| Crystal | Space group | Case | Functional | Result | experiment |
|---|---|---|---|---|---|
| RbCu2VS4 | #40 | Cs dopant on a Rb site, 1 out of 4 | HSE06 | lattice constant a 7.555 Å; lattice constant b 18.77 Å; lattice constant c 5.451 Å; mean distance from the doped site to its 19 nearest neighbours 3.984 Å; change in volume per atom 1.459 % | - |
| BaScP2O8 | P-3m1 | Sb substituting for P, 1 in 6 | r2SCAN | lattice constant a 5.371 Å; lattice constant c 7.424 Å; mean distance from the doped site to its 4 nearest neighbours 1.860 Å; change in volume per atom 3.551 % | - |
| Zr2Pt4S6AsSe5 | #156 | pair arrangement: intermediate | r2SCAN+D3(BJ) | lattice constant a 7.361 Å; lattice constant c 15.91 Å; shortest distance between the two As atoms 4.897 Å | - |
| Nb3B2 | #127 | Mn dopant on a Nb site (12-fold site), 8.33% Mn doping | r2SCAN | lattice constant a 6.133 Å; lattice constant c 3.279 Å; mean distance from the doped site to its 12 nearest neighbours 2.662 Å; change in volume per atom -2.795 % | - |
| zirconium titanate | #51 | - | HSE06 | lattice constant a 6.697 Å; lattice constant b 3.113 Å; lattice constant c 13.32 Å; density 4.858 g/cm³; mean distance to the nearest neighbour 2.004 Å; mean distance from Ti to its 6 nearest neighbours 2.002 Å | ZrTiO4 (orthorhombic, Pbcn): density = 5.15 g/cm³ (theoretical density from unit cell) |
| TiPt2Al | P4/mmm | - | r2SCAN | lattice constant a 2.852 Å; density 13.08 g/cm³; mean distance to the nearest neighbour 2.668 Å; shortest distance between two atoms 2.622 Å | - |
| Lu3ScO6 | #148 | Cd dopant on a Sc site (site 1 of 2), 1 out of 4 | r2SCAN | lattice constant a 9.320 Å; lattice constant c 10.88 Å; mean distance from the doped site to its 6 nearest neighbours 2.217 Å; change in volume per atom 1.088 % | - |
| TiZr3Pd2 | #99 | - | r2SCAN | lattice constant a 3.265 Å; lattice constant c 10.70 Å; density 7.775 g/cm³; mean distance to the nearest neighbour 2.846 Å; mean distance from Ti to its 14 nearest neighbours 3.055 Å | - |
| Sr2SiF8 | #12 | - | HSE06 | lattice constant a 9.712 Å; lattice constant b 7.406 Å; lattice constant c 4.659 Å; density 3.737 g/cm³; mean distance to the nearest neighbour 1.942 Å; β of the conventional cell 109.6 ° | - |
| Al2PSb | R3m | - | HSE06 | lattice constant a 4.111 Å; lattice constant c 40.47 Å; density 3.477 g/cm³; mean distance to the nearest neighbour 2.466 Å; shortest distance between two atoms 2.372 Å | - |
| TiGa2F8 | C2/m | - | HSE06 | lattice constant a 8.425 Å; lattice constant b 6.879 Å; lattice constant c 5.185 Å; density 3.751 g/cm³; mean distance to the nearest neighbour 1.868 Å; β of the conventional cell 91.07 ° | - |
| Ru2Ni6InSi15 | #8 | - | PBEsol | lattice constant a 11.07 Å; lattice constant b 7.740 Å; lattice constant c 7.717 Å | - |